Q: What does r²SCAN+rVV10 give for the (01-12) facet of ZnHfF6 (No. 148)?
A: The electron affinity (semilocal DFT) is 3.23 eV and the ionization potential (semilocal DFT) is 10.07 eV.

Task: estimate the r2SCAN meta-GGA result for the (112) facet of Tb3Cu2Ge4 (No. 12).
Answer: WF 3.9 eV

Q: What does r2SCAN meta-GGA give for Hf6MnRu5 (No. 71)?
A: The net magnetic moment μ is 0.0 μB/atom.

Q: What does r2SCAN meta-GGA give for the (100) surface of Sr2P2Se6 (P21/c)?
A: The ionization energy is 5.7 eV.